First-principles data

r2SCAN+rVV10 predicts that one H2 molecule on free-standing graphene with a divacancy whose 4 rim atoms each carry one H (in its physisorption well) has a center-of-mass distance from the midplane of the sheet of 2.51 Å, a lateral offset d∥ of the centre of mass relative to the defect centre of 1.63 Å, a molecular-axis tilt from the membrane normal of 90 °, a net Bader charge on the molecule of 0.00 e, a nearest guest–sheet H–H distance of 2.67 Å and a shortest H(molecule)–C(sheet) distance of 3.18 Å. rev-vdW-DF2 predicts that the reaction Ir(cod)(Cp)* → Ir(Cp)* + cod* on Ir(111) precovered with 5.6 CO per nm² (1.61 nm² cell, cod: 1,5-cyclooctadiene) (remark: this method missed its lab check on clean surfaces' barriers; the barrier may be too high, as the path starts above the reactants' lowest state; DFT didn't follow the whole path) has an Ea from the adsorbed reactant of 1.94 eV and an ETS relative to the gas-phase reactant of 0.81 eV. rev-vdW-DF2 predicts that an ordered monolayer of the phosphonic acid C18H39O3P (R-PO(OH)2 → RPO3H* + ½ H2, R = octadecyl) on bare TiN(100) (3.74 molecules per nm², 1 per cell) (remark: this kind of calculation missed its lab check; such tilts were far too large) has a chain tilt θt away from the perpendicular to the surface of 47 °. rev-vdW-DF2 predicts that the reaction SiH3N(CH3)2* → N(CH3)2* + SiH3* on Si-terminated IrSi(011) (axes b < a < c) precovered with 7.6 Cl per nm² (1.57 nm² cell) (remark: the layer rearranges into a higher form than its reference, and a lower one may exist) has a TS N···Si distance (bond cleavage) of 2.19 Å, a modulus of the imaginary harmonic frequency of the transition structure on a rigid slab of 315 cm-1, a total net Bader charge of the adsorbed species in the TS geometry of -0.21 e and a zero-point energy contribution to the forward activation barrier of 0.00 eV. DFT-PBEsol gives the band of the symmetric Ge-H stretch of GeH2 bonded to two Ge (one mode per cell) at the reacting site after the step Ge2H6(g) → Ge2H5* + H* (at the two atoms of one dimer (bare Si and bare Ge)) on clean Si(001)-2×1 (2.4 nm² cell) (remark: the product may have lower forms) an average interatomic distance in the bonds that stretch of 1.541 Å. DFT-r2SCAN predicts that a titanium–hydrogen defect pair (Ti_Hf–H_i) in o-HfO2 (Pca21) (charge 0, C1 symmetry, local vibrational mode: the highest of 3, mainly a stretch of O-H) has a 1D anharmonic fundamental frequency along this mode of 3450 cm-1, an anharmonic v = 0 → 2 transition wavenumber of 6721 cm-1, an anharmonic fundamental frequency with H replaced by D of 2543 cm-1, an anharmonicity-corrected H/D isotopic wavenumber ratio of 1.357 and a relative frequency shift due to anharmonicity Δν_anh/ν_harm of -4.7 %. HSE06 on r2SCAN geometries gives an O atom (bonded to 4 In; 3.84 Å from the defect) at an O vacancy (charge 0; the missing O was bonded to 2 In and 2 Zn; nearest metals In at 1.6 Å, In at 1.8 Å, Zn at 2.3 Å, Zn at 2.5 Å and Zn at 3.2 Å) in non-crystalline In–Ga–Zn oxide with [In]:[Ga]:[Zn] = 3:1:1 (remark: such values missed their lab check; a learned potential made the glass; includes a lasting rearrangement of the glass) an oxygen-17 quadrupolar coupling C_Q of 4.49 MHz. LAK on r2SCAN geometries predicts that an O atom (bonded to 1 Ga and 2 Zn; 3.82 Å from the defect) at an O vacancy with one H 4.0 Å away (charge -1; as H on metal; the missing O was bonded to 1 Ga and 2 Zn; the metals nearest to the vacant site are Zn at 1.4 Å, Zn at 1.7 Å, Ga at 2.1 Å, Ga at 3.1 Å and Zn at 3.2 Å) in amorphous Ga-Zn-O with Ga:Zn = 1:2 (remark: such values missed their lab check; a learned potential made the glass; metals trap two of the electrons, and in HSE06 such forms are almost never as stable as charge +1) has an oxygen-17 quadrupolar coupling C_Q of 4.15 MHz. r2SCAN on HSE06 geometries gives a boron–carbon defect pair (B_Si–C_Si) in 3C-SiC (F-43m) (3C polytype, charge 0, spin 1/2, about Cs symmetry, nucleus: C with 1 C at 1.57 Å and 2 Si at 1.91 Å, with the most spin) a local spin population from Voronoi analysis of 0.660 electrons. RPBE//r2SCAN+rVV10 gives the etch step (*N)(*O)2Si(NH2) + HF(g) → (*N)(*O)SiF(NH2) + *OH (HF breaking the Si-O back bond, with a neighbouring group of the surface as the proton's relay) on amorphous Si2N2O with 1.7 NH2, 3.4 OH and 3.4 NH per nm² (at the Si that starts bonded to O at 1.63, O at 1.64, N at 1.71 and N at 1.72 Å, whose 1.63 Å bond breaks, 1.18 nm² cell) (remark: r2SCAN+rVV10 missed its lab check on barriers; its edge-sharing tetrahedra may be unusually reactive; one patch of a glass that a learned potential made; one site of one small amorphous model; the surface is metastable, as it has a lower form) an activation energy from the adsorbed state of 1.84 eV, a barrier height relative to the separated reactants of 1.24 eV and a reverse barrier of 1.09 eV. r2SCAN with half a core hole gives an O atom (neighbours Zn at 1.90 Å (which has 4 O), Ga at 2.06 Å (5 O), In at 2.15 Å (6 O), In at 2.33 Å (6 O)) in non-crystalline In–Ga–Zn oxide with [In]:[Ga]:[Zn] = 2:3:1 (defect-free, quenched sample 6, rearranged to a lower form, 1 eV broadening, energy scale calibrated to ZnO's measured peak) (remark: not checked against measurements; a learned potential made the glass) a cross section at the 1st of 3 maxima in the O K-edge NEXAFS spectrum of 1.16 Mb, a X-ray absorption cross-section σ at the 2nd of 3 O K-edge peaks of 1.05 Mb and a maximum cross-section of the 3rd of 3 peaks in the O K-edge absorption spectrum of 0.48 Mb. HSE06 ΔSCF on r2SCAN+rVV10 geometries predicts that an N atom (in C4H11N2Sb; bonded to 2 C and Sb; accepting an H bond from O) of the adsorbed product of the step O-Sb(NMe2)2* + H → O-Sb(NMe2)(NMeCH2)* + H2 (earlier: Sb(NMe2)3 binds at O-H and loses NMe2 as HNMe2) on (101) surface of α-cristobalite SiO2 with a single-silanol density of 4.9 nm⁻² (coverage 0.61 per nm²) (remark: its lab check passed, but had no case like this; the product may have lower forms; less sure, as electrons probably drifted into a level that the hole pulls down) has a N 1s BE (vs. E_vac of the adsorbate-free surface, one-point calibration to experiment) of 404.14 eV.